Compound	System	Functional	Remark	ΔEB(O 1s, initial state) with respect to the pristine-film O average [eV]	Initial-state contribution to the O 1s binding energy shift, referenced to the same atom with no defect present [eV]
a-InGaZnO4 (cooling rate 3 K/ps)	O atom (bonded to 3 Ga; 2.68 Å from the defect) at an O vacancy holding one H (charge +1; as H on metal; the missing O was bonded to 3 Ga; nearest metals Ga at 1.6 Å, Ga at 2.1 Å, Ga at 2.7 Å, Ga at 2.8 Å and In at 3.3 Å)	r2SCAN	not checked against measurements; a learned potential made the glass; includes a lasting rearrangement of the glass; without the cell's charged background, about 0.2 eV higher per unit of positive charge; with the core hole its sign may differ	0.27	0.06